DFT results

1. HgP$_{2}$ [P4$_{3}$2$_{1}$2, no. 96], point defect Ge$_\text{P}$, crystallographic site 8b, atomic coordinates (0.19, 0.71, 0.43): r2SCAN with HSE06 band edges unpaired electrons (charge 0) 1, unpaired electrons (charge -1) 0.00
2. Ga$_{27}$As$_{26}$N [P1, no. 1], point defect As$_\text{Ga}$, 1a site at (0.26, 0.52, 0.93): r2SCAN with HSE06 band edges (remark: further charges may be stable) unpaired electrons (charge +2) 0.00, unpaired electrons (charge +1) 1, unpaired electrons (charge 0) 0.00
3. magnesium selenate [Cmcm, no. 63], point defect H$_\text{i}$: r2SCAN with HSE06 band edges unpaired electrons (charge +1) 0.00, unpaired electrons (charge 0) 1, unpaired electrons (charge -1) 0.00
4. beta-lithium phosphate, point defect Cl$_\text{O}$, crystallographic site 4b, atomic coordinates (0.21, 0.69, 0.4): r2SCAN with HSE06 band edges unpaired electrons (charge +1) 0.00, unpaired electrons (charge 0) 1, unpaired electrons (charge -1) 0.00
5. diamond (carbon), point defect P$_\text{i}$: r2SCAN with HSE06 band edges unpaired electrons (charge +2) 1, unpaired electrons (charge +1) 0.00, unpaired electrons (charge 0) 1, unpaired electrons (charge -1) 0.00, unpaired electrons (charge -2) 1
6. γ-bismuth triborate, point defect Cl$_\text{O}$, Wyckoff position 4e at (0.23, 0.58, 0.94): r2SCAN with HSE06 band edges (remark: further charges may be stable) unpaired electrons (charge +1) 0.00, unpaired electrons (charge 0) 1
7. ThOSe [P4/nmm], interstitial Th: r2SCAN with HSE06 band edges (remark: further charges may be stable) unpaired electrons (charge +4) 0.00, unpaired electrons (charge +3) 1
8. wurtzite beryllium telluride, point defect F$_\text{Te}$: r2SCAN with HSE06 band edges unpaired electrons (charge +1) 0.00, unpaired electrons (charge 0) 1, unpaired electrons (charge -1) 0.00
9. Ba$_{3}$SnP$_{3}$ [P2$_{1}$/c, no. 14], point defect V$_\text{Sn}$: r2SCAN+rVV10 with HSE06 band edges (remark: further charges may be stable) unpaired electrons (charge +2) 0.00, unpaired electrons (charge 0) 0.00, unpaired electrons (charge -3) 1, unpaired electrons (charge -4) 0.00
10. zinc antimonite [P4$_{2}$/mbc, no. 135], point defect V$_\text{Zn}$: r2SCAN with HSE06 band edges unpaired electrons (charge -1) 1, unpaired electrons (charge -2) 0.00
11. Ba2CaWO6 [I4/m], K on Ba's site: r2SCAN with HSE06 band edges unpaired electrons (charge +1) 0.00, unpaired electrons (charge 0) 1, unpaired electrons (charge -1) 0.00
12. Na5Hf2F13 [C2/m], Hf on Na's site, site 2a at 0 0 0: r2SCAN with HSE06 band edges unpaired electrons (charge +3) 0.00, unpaired electrons (charge +2) 1, unpaired electrons (charge +1) 0.00, unpaired electrons (charge 0) 1, unpaired electrons (charge -1) 0.00, unpaired electrons (charge -2) 1